Calculations on Cs2SeBr6 (space group Fm-3m) with r2SCAN+rVV10 yield a total magnetic moment per atom of 0.00 μB/atom.
Calculations on KCuSc2Te4 (space group #10) with r2SCAN+rVV10 yield a total magnetic moment per atom of 0.00 μB/atom.
Calculations on Sc3GaO6 (space group #148) with PBE0 yield a total magnetic moment per atom of 0.00 μB/atom.
Calculations on Lu2ThZrSb2 (space group C2/m) with r2SCAN+rVV10 yield a total magnetic moment per atom of 0.00 μB/atom.
With r2SCAN+rVV10, we obtain for BiVO4 (space group #60) a total magnetic moment per atom of 0.00 μB/atom.
With DFT-r2SCAN, we obtain for CaTb2Mg2Ni3 (space group #8) (remark: 4f moments left out) a total magnetic moment per atom of 0.00 μB/atom.
Calculations on Hf2Sb2N (space group #164) with DFT-r2SCAN yield a total magnetic moment per atom of 0.00 μB/atom.
With DFT-r2SCAN, we obtain for BOF (space group #29) a total magnetic moment per atom of 0.00 μB/atom.